Computed values

| Crystal | System | Theory | Remark | Overall reaction energy per atom removed [eV] |
|---|---|---|---|---|
| β-ZrF4(100) with one added ZrF4 unit | reaction Zr* + 4 F* + 3 Ga(NMe2)3(g) → ZrF(NMe2)3(g) + 3 GaF(NMe2)2(g) at the added Zr atom (originally bonded to 6 F), 1.54 nm² cell | RPBE//r2SCAN+rVV10 | r2SCAN+rVV10 missed its lab check on which materials etch | 0.90 |